Simulation summary

Au3F8 in P21/c / r²SCAN+rVV10 / saturation magnetisation μ_0M_s: 0.076 T
Pu4Fe3Al16 in P4/mmm / r2SCAN meta-GGA / saturation magnetisation μ_0M_s: 0.037 T / spin polarization at EF: -7 %
CoCrCl6 in C2 / r²SCAN+U+rVV10 / saturation magnetisation μ_0M_s: 0.21 T
Bi2NiCoO6 in P21/c / r2SCAN meta-GGA / saturation magnetisation μ_0M_s: 0.13 T / spin polarization at EF: 25 %
UOBr2 in Cm / r²SCAN+rVV10 / saturation magnetisation μ_0M_s: 0.25 T
Pu2NBr3 in C2/m / r²SCAN+rVV10 / saturation magnetisation μ_0M_s: 0.75 T
cubic perovskite BaVO3 / r2SCAN meta-GGA / saturation magnetisation μ_0M_s: 0.19 T / spin polarization at EF: 100 %
Sr3Fe2RuO9 in P-3m1 / r²SCAN+U / saturation magnetisation μ_0M_s: 0.39 T / spin polarization at EF: 100 %
Ba2IrO4 in I4/mmm / r2SCAN meta-GGA / saturation magnetisation μ_0M_s: 0.094 T / spin polarization at EF: -33 %
MnNbSe4 in P2/m / r²SCAN+rVV10 / saturation magnetisation μ_0M_s: 0.34 T / spin polarization at EF: 64 %
Ba3Rh in Cmcm / r²SCAN+rVV10 / saturation magnetisation μ_0M_s: 0.012 T / spin polarization at EF: 11 %
CsHg2PuBr8 in P-1 / r²SCAN+rVV10 / saturation magnetisation μ_0M_s: 0.14 T